r2SCAN on HSE06 geometries run on hafnium orthosilicate [I4_1/amd], P-P pair (P_Si–P_Si), charge -1, spin 1/2, about C1 symmetry, nucleus: P with 3 O at 1.55 to 1.58 Å and 1 P at 2.23 Å, part of the defect, 2.23 Å from the atom with the most spin (remark: this charge is never the stable one; the isotropic part lacks core polarization) finished: ³¹P isotropic hyperfine interaction a_iso = 568 MHz, dipolar ³¹P hyperfine coupling T (A∥ = A_iso + 2T) = 27.3 MHz
G0W0@ωB97X-D3(BJ)//ωB97X-D3(BJ) run on gaseous Al(OMe), name: methoxoaluminium (remark: not checked against measurements) finished: binding energy of occupied level 2, counted from the highest, with levels of like energy grouped = 11.0 eV, binding energy of occupied level 3, counted from the highest, with levels of like energy grouped = 15.6 eV, binding energy of occupied level 4, counted from the highest, with levels of like energy grouped = 16.4 eV, binding energy of occupied level 5, counted from the highest, with levels of like energy grouped = 22.5 eV, binding energy of occupied level 6, counted from the highest, with levels of like energy grouped = 30.5 eV